Simulation summary

Calculations on a Ga atom (with a share of the trapped electrons; neighbours O at 1.85, 2.04 and 2.09 Å; nearest metal Zn at 2.61 Å; 1.56 Å from the defect) at an O vacancy holding one H (charge -1; as H on metal; the missing O was bonded to 2 Ga and 1 Zn; nearest metals Ga at 1.6 Å, Zn at 1.7 Å, Ga at 2.1 Å, Ga at 3.1 Å and Zn at 3.5 Å) in InGaZnO4 (amorphous, quench rate = 3 K/ps) with HSE06 on r²SCAN geometries (remark: such values missed their lab check; a learned potential made the glass; it may ionize in a larger cell; metals trap two of the electrons, and in HSE06 such forms are almost never as stable as charge +1) yield a quadrupole coupling C_Q of ⁷¹Ga of -30.8 MHz and a field-gradient asymmetry η of 0.79. Calculations on polar o-Hf0.5Zr0.5O2 with 3.12% of the cations replaced by Co and 1.56% of the O sites left vacant as compensation (unstressed, one Zr16Hf15CoO63 special quasi-random structure, single-domain, long axis labelled 1, positive 3 along the polarization relative to the fluorite parent phase) with LDA (remark: not checked against measurements; the gap is narrow, which makes responses unsure) yield an elastic constant C44 of 84 GPa, an elastic constant C55 of 86 GPa and an elastic constant C66 of 124 GPa. Calculations on a Ge dangling bond (O_3≡Ge•) near the nitrided GeO2/Ge(001) interface (5.1 angstroms inside the GeO2 (amorphous) from interface 1) with r2SCAN (remark: one site in one model; the same calculation in HSE06 missed its lab check) yield a transition level above valence band of Ge (0/-1) of 0.15 eV. Calculations on the gas-phase reaction NbF2 → NbF + F with r²SCAN-D4//PBE0-D3(BJ) (remark: not checked against measurements) yield a bond dissociation enthalpy at 298 K of 639.7 kJ/mol. With r²SCAN+rVV10, we obtain for HF on the fully Si–F terminated Si(111) surface (adsorbed as the whole molecule, 0.87 per square nanometre) (remark: an idealized termination) a shortest hydrogen bond (F-H···F, from the adsorbate's H to the acceptor) of 1.79 Å and a largest change in F-H bond length on adsorption of 0.010 Å. With harmonic transition-state theory on r²SCAN+rVV10//rev-vdW-DF2, we obtain for AlH(CH3)2F* dissociation to AlH(CH3)2* + F* on the RhAl(110) surface exposing both Al and Rh (remark: the same calculation in rev-vdW-DF2 missed its lab check on barriers; a pose with a barely broken bond is lower) a log10 of the forward rate constant in s⁻¹ (200 °C) of 5.1, a log10 of the forward rate constant in s⁻¹ (300 °C) of 6.5 and a log10 of the forward rate constant in s⁻¹ (400 °C) of 7.5. With rev-vdW-DF2, we obtain for the Co(CH2CHCH2)* + O* → Co(CH2CHCH)* + OH* step on the (0001) surface of Co (remark: this method missed its lab check) an activation barrier from the separately adsorbed reactants of 1.15 eV. With PBE0-D3(BJ)//ωB97X-D3(BJ), we obtain for the gas-phase MoCl5···Al(CH3)3 adduct formed prior to ligand exchange to Mo(CH3)Cl4 and Al(CH3)2Cl (spin doublet) (remark: not checked against measurements) an enthalpy at 298 K relative to the separated reactants of -37.4 kJ/mol. Calculations on the gas-phase ligand exchange Si(CH3)3(N(CH3)2) + BH3 → SiH(CH3)3 + BH2N(CH3)2 with transition-state theory with Eckart tunneling on ωB97M-V//ωB97X-D3(BJ) (remark: not checked against measurements; overstated, as the saddle lies below the reactants) yield a log10 of the reaction probability per collision (100 °C, high-pressure limit) of -1.5, a log10 of the reaction probability per collision (200 °C, high-pressure limit) of -2.4, a log10 of the reaction probability per collision (300 °C, high-pressure limit) of -2.9 and a log10 of the reaction probability per collision (400 °C, high-pressure limit) of -3.3. Calculations on Li on Ga's site next to Sn on Ga's site in wurtzite GaN in P63mc (charge 0, C1 symmetry, atom: the defect's Li, with 4 N as neighbours) with r2SCAN yield a single-atom (Einstein) wavenumber (stiffest axis, with all other atoms held) of 495 cm-1, a single-atom (Einstein) wavenumber (middle axis, with all other atoms held) of 477 cm-1 and a single-atom (Einstein) wavenumber (softest axis, with all other atoms held) of 363 cm-1. With transition-state theory on optB88-vdW//r²SCAN+rVV10, we obtain for the reaction Mo(PhEt)2 → C16H19Mo* + H* (by C-H scission; Mo(PhEt)2 = bis(ethylbenzene)molybdenum) at a full inhibitor layer of acetic acid (bound by AcOH → C2H3O* + O* + ½ H2; 3.9 per nm²) on bare Mo(110) (1.54 nm² cell, gas at 10 Pa) (remark: not checked against measurements; with estimated vibrations) a log10 of the reverse rate constant in s⁻¹ (250 °C) of 7.2 and a log10 of the reaction probability per collision (250 °C) of -16.9. Calculations on vanadium at the Si position in alpha-quartz SiO2 with HSE06 (remark: less sure for a partly filled d or f shell; the host's gap may be too narrow; this method missed its lab check) yield a transition level above valence band (+1/0) of 2.87 eV, a transition level below conduction band (+1/0) of 4.96 eV, a transition level above valence band (0/-1) of 4.87 eV and a transition level below conduction band (0/-1) of 2.95 eV. With r2SCAN, we obtain for an O atom (bonded to 1 Ga and 2 Zn at 1.80 to 1.94 Å) in amorphous 1:1:2 indium-gallium-zinc oxide (sample 1, generated by quenching, no defect introduced) (remark: such values missed their lab check; a learned potential made the glass) a quadrupole coupling C_Q of ¹⁷O of 4.63 MHz and a field-gradient asymmetry η of 0.27. With rev-vdW-DF2, we obtain for cleavage of fluorine from surface-bound SiF3I, with SiF2I and F both staying adsorbed, on C54-TiSi2(111) terminated by silicon (remark: this method missed its lab check; a lower path, on which other bonds change too, may exist; only an estimate, as no saddle converged) an activation barrier from the adsorbed reactant of 0.78 eV and an energy of the transition state relative to the gas-phase reactant of 0.46 eV. Calculations on the gas-phase dissociative ionization e⁻ + Ru(allyl)Br(CO)3 → Ru(allyl)Br(CO)2 + CO⁺ + 2 e⁻ with B2GP-PLYP-D3(BJ)//ωB97X-D3(BJ) (remark: not checked against measurements) yield a thermochemical threshold energy at 0 K of 15.66 eV. Calculations on the aqueous cleavage of the Si-N bond of SiF3-NHSiH3 (a cluster model of silicon nitride) by water (helped by NH4⁺) (extra explicit waters: 3, etchant: 1 M, mechanism: associative) with PBE0-D3(BJ)/SMD//B3LYP-D4 (remark: this method missed its lab check) yield a Gibbs energy of the reactant complex relative to the separated reactants (25 °C) of 23.6 kJ/mol, a Gibbs energy of the first transition state relative to the separated reactants (Si-O forms, 25 °C) of 34.4 kJ/mol, a Gibbs energy of the first intermediate relative to the separated reactants (adduct, 25 °C) of 16.2 kJ/mol, a Gibbs energy of the second intermediate relative to the separated reactants (adduct, 25 °C) of 23.9 kJ/mol, a Gibbs energy of the third intermediate relative to the separated reactants (adduct, 25 °C) of -9.9 kJ/mol and a Gibbs energy of the product complex relative to the separated reactants (25 °C) of -40.1 kJ/mol.